crystal; symmetry; system; method; remark; result
MFM capacitor at 0 V (ferroelectric: tetragonal P4mm PbTiO3 (001), both electrodes: Pt (001)); -; 21 cation planes thick, ending in PbO, fcc Pt strained to fit the film, abrupt single-domain model; PBEsol on r2SCAN+rVV10 geometries; "the same calculation in r2SCAN+rVV10 missed its lab check; includes any change in the interface's bonding"; change in the electron barrier on polarization switching (pointing away from the electrode minus toward it) 0.31 eV
low-density a-InGaZnO4 (ρ = 4.75 g/cm³); -; "O atom (bonded to 3 In and 1 Ga; to 2 In and 1 Ga without the defect; 2.51 Å from the defect) at an O vacancy holding one H (charge -1; as H on metal; the missing O was bonded to 2 In and 1 Ga; nearest metals Ga at 1.9 Å, In at 2.0 Å, In at 2.2 Å, Zn at 3.3 Å and Zn at 3.4 Å)"; HSE06 on r2SCAN geometries; "such values missed their lab check; a learned potential made the glass; the structure isn't a minimum in HSE06; metals trap two of the electrons, and in HSE06 such forms are almost never as stable as charge +1"; quadrupole coupling C_Q of ¹⁷O 3.35 MHz
added Cu atom in a-Nb2O5; -; charge +2, mean over cells; PBEsol on r2SCAN geometries; "not checked against measurements; a learned potential made the glass"; barrier to migrate 10 Å from its lowest site 1.05 eV
hydroxylated α-Al2O3(0001) termination with 15.3 μ-OH/nm²; -; Zr atom (bonded to 4 Br, and to 3 O of the surface) of intact adsorbed ZrBr4, coverage 0.73 per nm²; r2SCAN ΔSCF on r2SCAN+rVV10 geometries; "not checked against measurements; less sure for a transition metal in a compound"; "core-level Zr 3d5/2 binding-energy shift (relative to Zr bonded to 4 Br in gaseous ZrBr4) -2.46 eV; initial-state part of the Zr 3d5/2 shift (relative to Zr bonded to 4 Br in gaseous ZrBr4) -1.52 eV; final-state (screening) part of the Zr 3d5/2 shift (relative to Zr bonded to 4 Br in gaseous ZrBr4) -0.94 eV"
anatase TiO2 with 2 La for Ti and 1 Mo for Ti in 8 formula units; -; lowest arrangement found, stress-free, space group P1, the ideal anatase cell's axes a ≤ b; DFT (PBEsol); "the same calculation in PBEsol on the r2SCAN+rVV10 structure missed its lab check; the anatase cell is probably only metastable; the anatase cell is partly reconstructed"; "optical permittivity along a 5.38; optical permittivity along b 5.70; optical permittivity along c 5.05"
a parallel bilayer of WS2 on MoS2 midway between AbA BcB and AbA CaC stacking; -; sites lettered from the bottom, anions in capitals, strained to a common lattice; RPA@PBEsol on r2SCAN+rVV10 geometries; "not checked against measurements; sensitive to the layer spacing, which this method didn't relax"; energy relative to AbA BcB stacking 12.19 meV per unit cell
substrate-free Hf0.5Zr0.5O2 film with a thickness of 8 cation layers, cut parallel to the (011) plane of the polar Pca21 crystal; -; polar axis c, Hf and Zr in alternate planes, with 3 H2O taken up on each face and 1 × (H⁺ taken off on the positive face and H⁺ added on the negative face) per 37 Å² cell; r2SCAN+rVV10; not checked against measurements; "mean bond length in cation layer 7 (counted from the polarization's positive face) 2.139 Å; mean bond length in cation layer 8 (counted from the polarization's positive face) 2.126 Å"
W2C; P-31m; H migration by the interstitial mechanism, at the highest saddle for diffusion within the (001) plane, H next to 3 W and 1 C; DFT (r2SCAN); -; "vibrational energy ħω of H in the fixed host (lower of two modes across the path) 158 meV; vibrational energy ħω of H in the fixed host (higher of two modes across the path) 239 meV"
gaseous Hf(NMe2)(OMe); -; name: (dimethylamido)(methoxo)hafnium; ωB97M-V//ωB97X-D3(BJ); -; change in the cation's energy on relaxing from the neutral's geometry -0.35 eV
the gas-phase reaction ReCl(CO)5 → ReCl(CO)4 + CO; -; -; PBE0-D3(BJ); not checked against measurements; "bond dissociation enthalpy at 298 K 128.9 kJ/mol; reaction entropy at 298 K and 1 bar 159 J/(mol K)"
AlBrI3(ads) → AlI3(ads) + Br(ads) on Al3Sc(111) with mixed Al/Sc termination; -; -; r2SCAN+rVV10//rev-vdW-DF2; this method puts whole depositions too far uphill; reaction energy (each species adsorbed separately) -0.88 eV
TiN(111), with a full layer of NH in the places of the next N; -; reaction N-H* + HfCl4 → N-HfCl3* + HCl, 0.93 nm² cell; rev-vdW-DF2//r2SCAN+rVV10; r2SCAN+rVV10 missed its lab check on barriers; "activation barrier (from the adsorbed state) 0.37 eV; transition-state energy (relative to the separated reactants) -0.95 eV"